First-principles data

We ran HSE06 + SOC on electrons in CdGeN2 [Pna21] and found that its Seebeck coefficient at 900 K and a carrier concentration of 1e+18 cm⁻³ is -423 μV K⁻¹, its Seebeck coefficient at 900 K and a carrier concentration of 1e+19 cm⁻³ is -232 μV K⁻¹ and its Seebeck coefficient at 900 K and a carrier concentration of 1e+20 cm⁻³ is -83 μV K⁻¹.
We ran r²SCAN + SOC on electrons in Li2La2Si3 [Cmcm] (remark: The undoped crystal's own electrons and holes change the coefficient by 10 μV/K or more up to 10²⁰ per cm³ at 300 K, up to 10²¹ at 600 K and up to 10²¹ at 900 K, and the second set's often at heavier doping and lower temperature too. Those values hang on the overlap, and on giving electrons and holes the same relaxation time. r2SCAN can close a real gap. HSE06 gives these bands no gap) and found that its Seebeck coefficient at 900 K and a carrier concentration of 1e+18 cm⁻³ is -12 μV K⁻¹, its Seebeck coefficient at 900 K and a carrier concentration of 1e+19 cm⁻³ is -13 μV K⁻¹, its Seebeck coefficient at 900 K and a carrier concentration of 1e+20 cm⁻³ is -17 μV K⁻¹ and its Seebeck coefficient at 900 K and a carrier concentration of 1e+21 cm⁻³ is -37 μV K⁻¹.
When electrons in SnInF₃ [Cm, no. 8] is calculated with HSE06 + SOC, the Seebeck coefficient at 900 K and a carrier concentration of 1e+18 cm⁻³ is -740 μV K⁻¹, the Seebeck coefficient at 900 K and a carrier concentration of 1e+19 cm⁻³ is -542 μV K⁻¹, the Seebeck coefficient at 900 K and a carrier concentration of 1e+20 cm⁻³ is -345 μV K⁻¹ and the Seebeck coefficient at 900 K and a carrier concentration of 1e+21 cm⁻³ is -158 μV K⁻¹.
When electrons in HgBaS₂ [Pmc2₁, no. 26] is calculated with r²SCAN + SOC, the Seebeck coefficient at 900 K and a carrier concentration of 1e+18 cm⁻³ is -528 μV K⁻¹, the Seebeck coefficient at 900 K and a carrier concentration of 1e+19 cm⁻³ is -332 μV K⁻¹ and the Seebeck coefficient at 900 K and a carrier concentration of 1e+20 cm⁻³ is -152 μV K⁻¹.
We ran HSE06 + SOC on holes in Rb2AgTaS4 [Fddd] and found that its Seebeck coefficient at 900 K and a carrier concentration of 1e+18 cm⁻³ is 773 μV K⁻¹, its Seebeck coefficient at 900 K and a carrier concentration of 1e+19 cm⁻³ is 575 μV K⁻¹, its Seebeck coefficient at 900 K and a carrier concentration of 1e+20 cm⁻³ is 377 μV K⁻¹ and its Seebeck coefficient at 900 K and a carrier concentration of 1e+21 cm⁻³ is 186 μV K⁻¹.
When electrons in NbCu₂NaS₄ [Ama2, no. 40] is calculated with HSE06 + SOC, the Seebeck coefficient at 900 K and a carrier concentration of 1e+18 cm⁻³ is -745 μV K⁻¹, the Seebeck coefficient at 900 K and a carrier concentration of 1e+19 cm⁻³ is -547 μV K⁻¹, the Seebeck coefficient at 900 K and a carrier concentration of 1e+20 cm⁻³ is -350 μV K⁻¹ and the Seebeck coefficient at 900 K and a carrier concentration of 1e+21 cm⁻³ is -158 μV K⁻¹.
When holes in Ca₅SeS₄ [C2/m, no. 12] is calculated with HSE06 + SOC, the Seebeck coefficient at 900 K and a carrier concentration of 1e+18 cm⁻³ is 665 μV K⁻¹, the Seebeck coefficient at 900 K and a carrier concentration of 1e+19 cm⁻³ is 468 μV K⁻¹, the Seebeck coefficient at 900 K and a carrier concentration of 1e+20 cm⁻³ is 278 μV K⁻¹ and the Seebeck coefficient at 900 K and a carrier concentration of 1e+21 cm⁻³ is 122 μV K⁻¹.
When holes in CuErSrS₃ [Cmcm, no. 63] is calculated with HSE06, the Seebeck coefficient at 900 K and a carrier concentration of 1e+18 cm⁻³ is 715 μV K⁻¹, the Seebeck coefficient at 900 K and a carrier concentration of 1e+19 cm⁻³ is 517 μV K⁻¹, the Seebeck coefficient at 900 K and a carrier concentration of 1e+20 cm⁻³ is 322 μV K⁻¹ and the Seebeck coefficient at 900 K and a carrier concentration of 1e+21 cm⁻³ is 144 μV K⁻¹.
We ran r²SCAN + SOC on holes in Sn₂HgMgP₄ [I-4, no. 82] (remark: The undoped crystal's own electrons and holes change the coefficient by 10 μV/K or more up to 10¹⁸ per cm³ at 900 K, and the second set's often at heavier doping and lower temperature too. Those values hang on the gap, and on giving electrons and holes the same relaxation time. r2SCAN usually makes a gap too narrow. HSE06 gives these bands a gap of 1.33 eV) and found that its Seebeck coefficient at 900 K and a carrier concentration of 1e+18 cm⁻³ is 682 μV K⁻¹, its Seebeck coefficient at 900 K and a carrier concentration of 1e+19 cm⁻³ is 512 μV K⁻¹, its Seebeck coefficient at 900 K and a carrier concentration of 1e+20 cm⁻³ is 317 μV K⁻¹ and its Seebeck coefficient at 900 K and a carrier concentration of 1e+21 cm⁻³ is 139 μV K⁻¹.
We ran HSE06 + SOC on holes in Y₃SbO₃ [C2/m, no. 12] and found that its Seebeck coefficient at 900 K and a carrier concentration of 1e+18 cm⁻³ is 550 μV K⁻¹, its Seebeck coefficient at 900 K and a carrier concentration of 1e+19 cm⁻³ is 448 μV K⁻¹, its Seebeck coefficient at 900 K and a carrier concentration of 1e+20 cm⁻³ is 254 μV K⁻¹ and its Seebeck coefficient at 900 K and a carrier concentration of 1e+21 cm⁻³ is 76 μV K⁻¹.
When electrons in C₁₀H₁₈O₄Pb [P-1, no. 2] is calculated with HSE06 + SOC (remark: The electrons are so heavy that they may hop rather than move in bands, which the calculation assumes), the Seebeck coefficient at 900 K and a carrier concentration of 1e+18 cm⁻³ is -721 μV K⁻¹, the Seebeck coefficient at 900 K and a carrier concentration of 1e+19 cm⁻³ is -522 μV K⁻¹, the Seebeck coefficient at 900 K and a carrier concentration of 1e+20 cm⁻³ is -323 μV K⁻¹ and the Seebeck coefficient at 900 K and a carrier concentration of 1e+21 cm⁻³ is -121 μV K⁻¹.
We ran HSE06 + SOC on electrons in ZnLi₂GeS₄ [Pc, no. 7] and found that its Seebeck coefficient at 900 K and a carrier concentration of 1e+18 cm⁻³ is -738 μV K⁻¹, its Seebeck coefficient at 900 K and a carrier concentration of 1e+19 cm⁻³ is -540 μV K⁻¹, its Seebeck coefficient at 900 K and a carrier concentration of 1e+20 cm⁻³ is -342 μV K⁻¹ and its Seebeck coefficient at 900 K and a carrier concentration of 1e+21 cm⁻³ is -145 μV K⁻¹.
We ran r²SCAN + SOC on holes in AcBr₃ [P6₃/m, no. 176] and found that its Seebeck coefficient at 900 K and a carrier concentration of 1e+18 cm⁻³ is 756 μV K⁻¹, its Seebeck coefficient at 900 K and a carrier concentration of 1e+19 cm⁻³ is 558 μV K⁻¹, its Seebeck coefficient at 900 K and a carrier concentration of 1e+20 cm⁻³ is 360 μV K⁻¹ and its Seebeck coefficient at 900 K and a carrier concentration of 1e+21 cm⁻³ is 168 μV K⁻¹.
We ran r²SCAN + SOC on electrons in PdBaF₄ [I4/mcm, no. 140] and found that its Seebeck coefficient at 900 K and a carrier concentration of 1e+18 cm⁻³ is -776 μV K⁻¹, its Seebeck coefficient at 900 K and a carrier concentration of 1e+19 cm⁻³ is -578 μV K⁻¹, its Seebeck coefficient at 900 K and a carrier concentration of 1e+20 cm⁻³ is -380 μV K⁻¹ and its Seebeck coefficient at 900 K and a carrier concentration of 1e+21 cm⁻³ is -185 μV K⁻¹.
When electrons in Cd₄MgO₅ [I4/m, no. 87] is calculated with r²SCAN + SOC (remark: The undoped crystal's own electrons and holes change the coefficient by 10 μV/K or more up to 10¹⁸ per cm³ at 600 K and up to 10¹⁹ at 900 K, and the second set's often at heavier doping and lower temperature too. Those values hang on the gap, and on giving electrons and holes the same relaxation time. r2SCAN usually makes a gap too narrow. HSE06 gives these bands a gap of 1.33 eV), the Seebeck coefficient at 900 K and a carrier concentration of 1e+18 cm⁻³ is -194 μV K⁻¹, the Seebeck coefficient at 900 K and a carrier concentration of 1e+19 cm⁻³ is -203 μV K⁻¹ and the Seebeck coefficient at 900 K and a carrier concentration of 1e+20 cm⁻³ is -84 μV K⁻¹.
We ran r²SCAN + SOC on holes in Ca₄LuO₁₀B₃ [Cm, no. 8] (remark: The holes are so heavy that they may hop rather than move in bands, which the calculation assumes) and found that its Seebeck coefficient at 900 K and a carrier concentration of 1e+18 cm⁻³ is 850 μV K⁻¹, its Seebeck coefficient at 900 K and a carrier concentration of 1e+19 cm⁻³ is 652 μV K⁻¹, its Seebeck coefficient at 900 K and a carrier concentration of 1e+20 cm⁻³ is 454 μV K⁻¹ and its Seebeck coefficient at 900 K and a carrier concentration of 1e+21 cm⁻³ is 256 μV K⁻¹.